First-principles data

In$_3$PS$_3$ in No. 31 by r2SCAN+rVV10 and r2SCAN => elastic tensor component C$_{44}$ 18.0 GPa, elastic tensor component C$_{55}$ 25.2 GPa, elastic tensor component C$_{66}$ 4.3 GPa
TeO2 in C2 by r²SCAN => elastic tensor component C$_{44}$ 11.3 GPa, elastic tensor component C$_{55}$ 33.8 GPa, elastic tensor component C$_{66}$ 10.6 GPa, elastic tensor component C$_{15}$ 8.3 GPa, elastic tensor component C$_{25}$ 2.6 GPa, elastic tensor component C$_{35}$ 16.9 GPa
Ba$_2$Ca$_2$BiSbS in No. 107 by r2SCAN+rVV10 and r2SCAN => elastic tensor component C$_{11}$ 90.9 GPa, elastic tensor component C$_{12}$ 14.6 GPa, elastic tensor component C$_{13}$ 11.7 GPa, elastic tensor component C$_{33}$ 82.7 GPa, elastic tensor component C$_{44}$ 16.5 GPa, elastic tensor component C$_{66}$ 26.6 GPa
Zn$_2$Sn$_2$As$_3$P in No. 5 by r2SCAN+rVV10 and r2SCAN => elastic tensor component C$_{44}$ 49.5 GPa, elastic tensor component C$_{55}$ 33.7 GPa, elastic tensor component C$_{66}$ 49.6 GPa, elastic tensor component C$_{15}$ -11.1 GPa, elastic tensor component C$_{25}$ -0.2 GPa, elastic tensor component C$_{35}$ 12.5 GPa
SrFeIrO$_6$ in No. 149 by r2SCAN+U and PBEsol+U => elastic tensor component C$_{11}$ 191 GPa, elastic tensor component C$_{12}$ 92.4 GPa, elastic tensor component C$_{13}$ 62.3 GPa, elastic tensor component C$_{33}$ 111 GPa, elastic tensor component C$_{44}$ 35.2 GPa, elastic tensor component C$_{15}$ -21.3 GPa
BaCu(PO$_4$)F in No. 19 by r2SCAN and HSE06 => elastic tensor component C$_{44}$ 49.9 GPa, elastic tensor component C$_{55}$ 44.2 GPa, elastic tensor component C$_{66}$ 30.7 GPa
kesterite-type Cu$_2$ZnSiSe$_4$ by r²SCAN => elastic tensor component C$_{11}$ 98.5 GPa, elastic tensor component C$_{12}$ 56.0 GPa, elastic tensor component C$_{13}$ 59.1 GPa, elastic tensor component C$_{33}$ 98.1 GPa, elastic tensor component C$_{44}$ 43.0 GPa, elastic tensor component C$_{66}$ 42.8 GPa
AlCrSbO6 in P4_2nm, tetragonal by r2SCAN+U and HSE06 => elastic tensor component C$_{11}$ 322 GPa, elastic tensor component C$_{12}$ 196 GPa, elastic tensor component C$_{13}$ 156 GPa, elastic tensor component C$_{33}$ 484 GPa, elastic tensor component C$_{44}$ 85.6 GPa, elastic tensor component C$_{66}$ 235 GPa